At the r²SCAN+rVV10 level, RaSe2 [C2/c] shows a hole effective mass at 6° from the a axis of 0.90 m0, a mh* along b of 2.4 m0 and a hole mass 6° off the ab-plane normal of 7.8 m0.
According to r2SCAN, Er3Os [Pnma] has a real part of the dielectric constant at a wavelength of 633 nm of 3.8 and an absorptive part ε2 of the complex permittivity for 633 nm light of 21.
According to r2SCAN, AgCLa2Rh [P4/mmm] has an Ag 4d electron count per atom (filled states) of 9.8, an occupied Ag 4d band centre relative to EF of -5.13 eV, a C 2p electron count per atom (filled states) of 3.1 and an occupied C 2p band centre relative to EF of -3.20 eV.
At the r2SCAN level, Ca3ZnGe3 [C2/m] shows a solar absorptance of an opaque sample of 55 %, a T_lum (film thickness 10 nm) of 21 %, a hyperbolic bandwidth of 0.00 eV and an average imaginary part of the interband relative permittivity (800–2500 nm) of 13.